compound & case & theory & remark & result \\
\hline
gas-phase reaction SeMe2 → SeMe + Me & - & ωB97M-V//PBE0-D3(BJ) & - & BDE_298 257.3 kJ mol⁻¹; Gibbs free energy change of the reaction at 298 K and 1 bar 213 kJ mol⁻¹; Gibbs free energy change of the reaction at 500 K and 1 bar 182 kJ mol⁻¹; Gibbs free energy change of the reaction at 700 K and 1 bar 151 kJ mol⁻¹ \\
single-layer MoS2 nanosheet & recoil ejection of S from the surface, kick 50° from the outward normal at a random open azimuth to the S atom, which has 3 S-Mo bonds to the surface and is outermost, 1.40 nm² cell at 0 K & r2SCAN+rVV10 on r2SCAN geometries & not checked against measurements & energy required to fully detach neutral S without re-optimisation of any atomic positions 6.25 eV \\
α-quartz SiO2(0001) with 9.7 geminal silanols per nm² & recoil ejection of H from the surface, single trajectory, topmost H bonded to 1 surface O atom and given 7.591 eV of kinetic energy along the outward normal, 1.44 nm² supercell, T = 0 K & r2SCAN molecular dynamics & - & height of the H atom above its initial position at 1.43 fs 0.54 Å; height of the H atom above its initial position at 2.99 fs 1.06 Å; height of the H atom above its initial position at 4.88 fs 1.55 Å; height of the H atom above its initial position at 7.6 fs 2.01 Å; height of the H atom above its initial position at 12.1 fs 2.51 Å; height of the H atom above its initial position at 17.94 fs 3.02 Å \\
gas-phase dissociation B(SMe)3 → B(SMe)2 + SMe & - & PBE0-D3(BJ)//ωB97X-D3(BJ) & not checked against measurements & D_0 4.12 eV \\
electron-impact dissociative attachment of AlOI gas forming AlO and I⁻ & - & CCSD(T)//ωB97X-D3(BJ) & not checked against measurements & thermochemical reaction threshold ΔE(0 K) 0.02 eV \\
amorphous Al2O3 with a surface F density of 7.2 nm⁻² & reaction MoF6 → MoF5* + F*, in-plane cell area 1.11 nm², pressure of the gas 10 Pa & transition-state theory on optB88-vdW//r2SCAN+rVV10 & r2SCAN+rVV10 missed its lab check on sticking probabilities; a lower, reacted state exists; includes a rearrangement of the surface; one patch of a glass that a learned potential made; the product can fall back, so it assumes a further step that takes 1 s; the slab has a lower form & log10 of the net rate per site in s⁻¹ at 150 °C, ignoring competing reactions 2.6; log10 of the net rate per site in s⁻¹ at 250 °C, ignoring competing reactions 2.4; log10 of the net rate per site in s⁻¹ at 350 °C, ignoring competing reactions 2.1; log10 of the net rate per site in s⁻¹ at 450 °C, ignoring competing reactions 0.7 \\
bare Ru(0001) & C atom (bonded to H, O and C, and to 2 Ru of the surface) of intact adsorbed butanal, coverage 0.99 per nm² & r2SCAN ΔSCF on r2SCAN+rVV10 geometries & not checked against measurements & core-level C 1s binding-energy shift (relative to C bonded to H, O and C in gaseous butanal, after adding the adsorbate-free surface's work function) -3.07 eV; initial-state part of the C 1s shift (relative to C bonded to H, O and C in gaseous butanal, after adding the adsorbate-free surface's work function) 1.21 eV; final-state (screening) part of the C 1s shift (relative to C bonded to H, O and C in gaseous butanal, after adding the adsorbate-free surface's work function) -4.28 eV \\
a-HfO2 with a surface OH coverage of 6.7 per nm² & reaction [C3H7O]* + HfCp(NMe2)3 → NMe2* + [C3H7O]Hf(C5H5)(NMe2)2 (HfCp(NMe2)3 = (cyclopentadienyl)tris(dimethylamido)hafnium) at a full inhibitor layer of isopropanol (bound by iPrOH + OH* → C3H7O* + H2O; 5.0 per nm²), 1.19 nm² supercell & HSE06-D3(BJ)//r2SCAN+rVV10 & not checked against measurements; from a constrained structure, not a true saddle; one patch of a glass that a learned potential made & saddle-point energy relative to the isolated reactants 4.29 eV; energy barrier with respect to the adsorbed state 5.10 eV \\